Calculated properties

Calculations on a regular Hf-O bond near the interface of monoclinic HfO2(001) on amorphous SiO2 (0.3 Å into the monoclinic HfO2 from interface 1, total charge 0, reaction: Hf-O + NH3 → Hf-NH2 + H-O) with r²SCAN+rVV10 (remark: one path at one site in one model; not checked against measurements) yield an IS energy referenced to the separated reactants, neutral site and gas-phase NH₃ of -1.30 eV, an energy at the top of the minimum-energy path relative to the unreacted neutral site and isolated NH₃ of 0.94 eV and a final-state energy relative to the isolated neutral site and gas-phase NH₃ of 0.20 eV.